| compound | system | method | remark | smallest of the three pseudocubic lattice parameters [Å] | second-longest pseudocubic lattice parameter [Å] | maximum pseudocubic lattice parameter [Å] |
|---|---|---|---|---|---|---|
| antipolar orthorhombic (Pbca) HfO2 with Si on 12.5% of the cation sites, with the dopants filling adjacent cation planes in turn, normal to the polar phase's c axis | stress-free, Hf28Si4O64 cell | r²SCAN+rVV10 | not checked against measurements | 4.989 | 5.004 | 5.189 |
| monoclinic HfO2 of space group P21/c doped with Y (6.25% of cation sites) and Ti (3.12% of cation sites), compensated by vacancies on 1.56% of O sites | fully relaxed, single Hf29Y2TiO63 SQS | HSE06 | not checked against measurements | 5.152 | 5.182 | 5.306 |
| polar orthorhombic (Pca21) ZrO2 with Al on 6.25% of the cation sites and compensating vacancies on 1.56% of the O sites | clamped to the polar phase's (001) plane at -3% biaxial strain, in its own lowest orientation, one quasi-random Zr30Al2O63 cell | r2SCAN | not checked against measurements | 4.903 | 5.118 | 5.332 |
| vacancy-compensated Ca-doped Hf0.5Zr0.5O2 (monoclinic, P21/c) with 6.25% Ca on cation sites and 3.12% vacancies on O sites | epitaxially strained to the (111) plane of the polar phase at +2% biaxial strain, in its own lowest-energy orientation, single Hf15Zr15Ca2O62 SQS | r²SCAN+rVV10 | not checked against measurements | 4.973 | 5.138 | 5.329 |
| monoclinic (P21/c) Hf0.5Zr0.5O2 with Be on 6.25% of the cation sites and compensating vacancies on 3.12% of the O sites | stress-free, one quasi-random Hf15Zr15Be2O62 cell | HSE06 | not checked against measurements | 5.147 | 5.155 | 5.325 |
| substoichiometric antipolar Pbca HfO2 missing 3.12% of its oxygen atoms, with the vacancies uncompensated | epitaxially constrained to the polar phase's -2% biaxially strained (111) plane, in its own most stable orientation, Hf32O62 cell | r2SCAN | not checked against measurements | 4.971 | 5.006 | 5.194 |
| t-phase HfO2 (space group P42/nmc) | +2% biaxial strain relative to the polar phase's (011) plane, lowest-energy orientation for this phase | LDA | not checked against measurements; the tetragonal cell is distorted, and is tetragonal only on average | 4.988 | 4.989 | 5.286 |
| vacancy-compensated Al-doped Hf0.5Zr0.5O2 (monoclinic, P21/c) with 12.5% Al on cation sites and 3.12% vacancies on O sites | fully relaxed, single Hf14Zr14Al4O62 SQS | PBEsol | not checked against measurements | 5.051 | 5.162 | 5.240 |
| antipolar orthorhombic (Pbca) Hf0.5Zr0.5O2 with Al on 6.25% of the cation sites and compensating vacancies on 1.56% of the O sites | clamped to the polar phase's (001) plane at -3% biaxial strain, in its own lowest orientation, one quasi-random Hf15Zr15Al2O63 cell | r²SCAN+rVV10 | not checked against measurements | 4.868 | 5.083 | 5.258 |
| nonpolar orthorhombic Pbcn polymorph of Hf0.5Zr0.5O2 | epitaxially strained to the (001) plane of the polar phase at -2% biaxial strain, in its own lowest-energy orientation, single Hf16Zr16O64 SQS | LDA | not checked against measurements | 4.897 | 5.094 | 5.646 |
| vacancy-compensated Sr-doped HfO2 (monoclinic, P21/c) with 3.12% Sr on cation sites and 1.56% vacancies on O sites | epitaxially strained to the (111) plane of the polar phase at +3% biaxial strain, in its own lowest-energy orientation, single Hf31SrO63 SQS | PBEsol | not checked against measurements | 4.966 | 5.142 | 5.329 |
| antipolar Pbca-HfO2 with 6.25% of the host cations replaced by titanium | fully relaxed, single Hf30Ti2O64 SQS | r2SCAN | not checked against measurements | 4.987 | 5.048 | 5.214 |
| antipolar orthorhombic (Pbca) Hf0.75Zr0.25O2 | stress-free, one quasi-random Hf24Zr8O64 cell | r²SCAN+rVV10 | - | 5.002 | 5.057 | 5.229 |
| boron-doped ZrO2, antipolar orthorhombic phase (Pbca), 12.5% of cation sites doped, 3.12% of oxygen sites vacant as compensation | fully relaxed, single Zr28B4O62 SQS | PBEsol | not checked against measurements | 5.030 | 5.103 | 5.213 |
| monoclinic (P21/c) HfO2 with Ti on 6.25% of the cation sites | clamped to the polar phase's (111) plane at -1% biaxial strain, in its own lowest orientation, one quasi-random Hf30Ti2O64 cell | PBEsol | not checked against measurements; the monoclinic phase is strongly distorted | 5.021 | 5.133 | 5.353 |
| gadolinium and tantalum co-doped o-Hf0.5Zr0.5O2 (Pbcn), dopant contents 3.12% Gd and 3.12% Ta of cation sites | fully relaxed, single Hf15Zr15GdTaO64 SQS | r²SCAN+rVV10 | not checked against measurements | 4.968 | 5.204 | 5.682 |
| t-HfO2:Y (P42/nmc) with 6.25% Y on the cation sublattice and 1.56% charge-compensating V_O on the O sublattice | epitaxially strained to the (001) plane of the polar phase at +2% biaxial strain, in its own lowest-energy orientation, single Hf30Y2O63 SQS | LDA | not checked against measurements; the tetragonal cell is distorted, and is tetragonal only on average | 5.023 | 5.092 | 5.298 |
| Si:ZrO2, tetragonal P42/nmc, 6.25% cation-site substitution with 3.12% O-site vacancies that are not charge-compensated | fully relaxed, single Zr30Si2O62 SQS | PBEsol | not checked against measurements | 5.049 | 5.062 | 5.136 |
| vacancy-compensated Er-doped ZrO2 (monoclinic, P21/c) with 12.5% Er on cation sites and 3.12% vacancies on O sites | fully relaxed, single Zr28Er4O62 SQS | r²SCAN+rVV10 | not checked against measurements | 5.175 | 5.234 | 5.327 |
| vacancy-compensated Sr-doped Hf0.5Zr0.5O2 (monoclinic, P21/c) with 6.25% Sr on cation sites and 3.12% vacancies on O sites | epitaxially strained to the (111) plane of the polar phase at +2% biaxial strain, in its own lowest-energy orientation, single Hf15Zr15Sr2O62 SQS | PBEsol | not checked against measurements | 4.970 | 5.147 | 5.332 |
| vacancy-compensated Al-doped HfO2 (monoclinic, P21/c) with 12.5% Al on cation sites and 3.12% vacancies on O sites | epitaxially strained to the (111) plane of the polar phase at 0% biaxial strain, in its own lowest-energy orientation, single Hf28Al4O62 SQS | r²SCAN+rVV10 | not checked against measurements | 5.035 | 5.112 | 5.361 |
| tetragonal P42/nmc ZrO2 with Sc and V substituting 6.25% and 6.25% of the cations, respectively | fully relaxed, single Zr28Sc2V2O64 SQS | PBEsol | not checked against measurements; the tetragonal cell is distorted, and is tetragonal only on average | 5.063 | 5.084 | 5.175 |
| polar Pca2₁ phase of Hf0.5Zr0.5O2 with 6.25 cat.% Y and compensating vacancies on 1.56% of O sites | epitaxially strained to the (111) plane of the polar phase at +2% biaxial strain, in its own lowest-energy orientation, single Hf15Zr15Y2O63 SQS | LDA | not checked against measurements | 5.055 | 5.076 | 5.242 |
| nonpolar orthorhombic Pbcn HfO2 co-doped with 3.12% Ta on the cation sublattice and 1.56% N on the anion sublattice | fully relaxed, single Hf31TaO63N SQS | PBEsol | not checked against measurements | 4.901 | 5.195 | 5.715 |
| polar orthorhombic (Pca21) HfO2 with Si on 6.25% of the cation sites | epitaxially strained to the (001) plane of the polar phase at -3% biaxial strain, in its own lowest-energy orientation, single Hf30Si2O64 SQS | r²SCAN+rVV10 | not checked against measurements | 4.838 | 5.112 | 5.280 |
| Si-doped m-ZrO2 (P21/c), 6.25 cat% Si | epitaxially strained to the (001) plane of the polar phase at +1% biaxial strain, in its own lowest-energy orientation, single Zr30Si2O64 SQS | PBEsol | not checked against measurements | 5.089 | 5.184 | 5.343 |
| t-Hf0.5Zr0.5O2:Ga (P42/nmc) with 6.25% Ga on the cation sublattice and 1.56% charge-compensating V_O on the O sublattice | epitaxially strained to the (001) plane of the polar phase at -1% biaxial strain, in its own lowest-energy orientation, single Hf15Zr15Ga2O63 SQS | r2SCAN | not checked against measurements; the tetragonal cell has distorted in this method | 4.988 | 5.105 | 5.211 |
| tetragonal Hf0.5Zr0.5O2:Ge (P42/nmc, Ge at 6.25% of cations) | epitaxially strained to the (001) plane of the polar phase at +2% biaxial strain, in its own lowest-energy orientation, single Hf15Zr15Ge2O64 SQS | LDA | not checked against measurements; the tetragonal cell is distorted, and is tetragonal only on average | 4.979 | 5.076 | 5.318 |
| tetragonal (P42/nmc) ZrO2 with Sr on 6.25% of the cation sites and Mo on 6.25% of the cation sites | stress-free, one quasi-random Zr28Sr2Mo2O64 cell | r2SCAN | not checked against measurements | 5.125 | 5.156 | 5.245 |
| t-HfO2:Sc (P42/nmc) with 6.25% Sc on the cation sublattice and 1.56% charge-compensating V_O on the O sublattice | epitaxially strained to the (111) plane of the polar phase at +3% biaxial strain, in its own lowest-energy orientation, single Hf30Sc2O63 SQS | r2SCAN | not checked against measurements; the tetragonal cell is distorted, and is tetragonal only on average | 5.105 | 5.114 | 5.243 |
| scandium-doped Hf0.5Zr0.5O2, antipolar orthorhombic phase (Pbca), 6.25% of cation sites doped, 1.56% of oxygen sites vacant as compensation | epitaxially strained to the (001) plane of the polar phase at -3% biaxial strain, in its own lowest-energy orientation, single Hf15Zr15Sc2O63 SQS | PBEsol | not checked against measurements | 4.883 | 5.076 | 5.276 |
| vacancy-compensated Dy-doped Hf0.5Zr0.5O2 (monoclinic, P21/c) with 18.8% Dy on cation sites and 4.69% vacancies on O sites | fully relaxed, single Hf13Zr13Dy6O61 SQS | HSE06 | not checked against measurements | 5.211 | 5.222 | 5.352 |